Within PBEsol ΔSCF on r2SCAN geometries, a Hf atom (bonded to 6 O at 1.97 to 2.33 Å and 1 N at 2.54 Å; 2.5 Å into the amorphous HfO2 from the electrode's outer plane) in a stack of TiN(001)/a-HfO2/TiN(001) stack with 5.2 extra O atoms per nm² (remark: atoms' shifts narrowly missed their lab check; one small model of the interface; the stack has a lower, rebuilt form; the oxide's binding energies are probably too high) is found to have a Hf 4f binding-energy shift from gaseous HfF4 (Fermi-level reference for the solid, vacuum-level reference for the gas) of -9.20 eV. The reaction Co(C5H5)(CO)* → Co(C5H5)* + CO* (further dissociation; following CoCp(CO)2 → Co(C5H5)(CO)* + CO*; the grafted Co is bonded to three Ir of the surface) on adsorbate-free Ir(111) (slab model with a 1.02 nm² lateral cell) was studied in r2SCAN+rVV10 (remark: not checked against measurements; a structure isn't fully relaxed; other bonds change too; the saddle may be that of another motion), where its E_act, measured from the start of the reaction coordinate equals 0.13 eV, its E_a,rev equals 0.62 eV and its ΔE‡_overall, largest rise from any state to a subsequent one equals 0.13 eV. Within r²SCAN, an In atom (bonded to 5 O; 2.56 Å from the defect) at interstitial H (charge -1; as H on metal; nearest metals Zn at 1.6 Å, Zn at 1.7 Å, In at 2.6 Å, In at 2.7 Å and In at 3.5 Å) in amorphous In-Ga-Zn-O (In:Ga:Zn = 3:1:1) (remark: such values missed their lab check, which had only other elements; a learned potential made the glass; usually not the lowest form at this charge; includes a lasting rearrangement of the glass) is found to have a ¹¹⁵In NMR quadrupolar coupling parameter C_Q of -316 MHz and a η (EFG) of 0.22. Within DD-RSH-CAM, nickel substituting for tungsten (NiW) in 2H-WSe2 (remark: this method missed its lab check on levels) is found to have a free-to-bound emission linewidth at room temperature (electron capture in charge state 0) of 0.17 eV. Within rev-vdW-DF2, the reaction AlH2(N(CH3)2)* → AlH(N(CH3)2)* + H* on Al-terminated Al3Ta(110) is found to have a breaking Al-H bond distance at the TS of 2.66 Å, a rigid-slab imaginary frequency at the first-order saddle point, given as a positive number of 378 cm⁻¹ and a ΔZPE‡ (forward) of -0.09 eV. A Cl atom (in AlCl2; bonded to Al; accepting an H bond from O; one of 2 alike) of the adsorbed product of the step O-H* + AlCl3 → O-AlCl2* + HCl on (101) face of alpha-cristobalite SiO2 carrying 4.9 hydroxyls per square nanometre as single silanols (surface coverage 0.61 nm⁻²) was studied in PBEsol ΔSCF on r2SCAN+rVV10 geometries (remark: not checked against measurements; the product may have lower forms), where its E_B(Cl 2p3/2) − E_B(Cl 2p3/2, Cl bonded to Al in AlCl3 gas) equals -1.30 eV. In at an Ti site in a-Ti42C17N41 (averaged over sites) was studied in PBEsol on r2SCAN geometries (remark: not checked against measurements; a learned potential made the glass; some hops differ from the host atom's; some hops end in hardly any well; sites were chosen for an easy hop of the host's atom), where its Q − Q_self for the vacancy hop, with Ti as the self-diffusing atom (barrier difference less binding) equals -1.51 eV. the CuI···CH3OH precursor complex on the gas-phase protolysis pathway to Cu(CH3O) + HI (spin multiplicity 1) was studied in ωB97X-D3(BJ), where its copper–iodine distance for the bond that the reaction cleaves equals 2.37 Å, its MBO of the Cu–I bond that breaks in the reaction equals 1.03, its hydrogen–oxygen distance for the bond that the reaction cleaves equals 0.96 Å, its MBO of the H–O bond that breaks in the reaction equals 0.95, its d(Cu–O) for the bond formed by the reaction equals 1.98 Å and its Mayer bond order (MBO) of the Cu–O bond created during the reaction equals 0.34.